tetragonal Nb-W compound Nb2W3 (I4/mmm, #139) by PET-MAD-S 1.6 (machine-learned potential) -> Voigt–Reuss–Hill shear modulus 77.91 GPa, Hill Young's modulus EH 203.9 GPa, elastic tensor component C11 300.3 GPa, elastic tensor component C12 119.1 GPa, elastic tensor component C13 121.6 GPa, elastic tensor component C33 274.4 GPa
monoclinic indium gallium antimonide In2GaSb3 (Pm, #6), [001] axis strained uniaxially by -1.5% by DFT-PBE -> strain energy Es 1.504 meV/atom, σ_uniaxial (tensile > 0) -0.924 GPa
CoNi2Cu (P2/m), -2.4% uniaxial strain along [010] by DFT-PBEsol -> maximum first-shell Ni–neighbour separation r_max 2.484 Å, mean transverse normal strain 0.677 %
CdZnS2 (P-4m2), +2% uniaxial strain along [110], other dimensions held by DFT-PBE -> hole conductivity effective mass (directional harmonic mean) 0.336 m_0
tetragonal ordered Al0.5Ga0.5Sb (P-4m2, #115) by PBEsol+D3 -> average volume per atom 28.4 A^3/atom
rhombohedral Cd2PI (R3m, #160), -1.5% biaxial strain parallel to (0001) by DFT-PBEsol (remark: without LO-TO splitting) -> maximum zone-center phonon frequency (no LO-TO splitting) 305 cm⁻¹
KSnS2 (R-3m), +3% uniaxial strain along [0001], other dimensions held by DFT-PBEsol -> ⟨dNN⟩ 2.857 Å, minimum first-shell coordination distance d_min of K 3.218 Å, maximum first-shell K–neighbour separation r_max 3.218 Å
cubic NaCsGeCl6 (F-43m, #216), (110) biaxial strain, ε∥ = +1.6%, ε⊥ = 0 by HSE06@PBE -> calculated minimum direct band gap 2.797 eV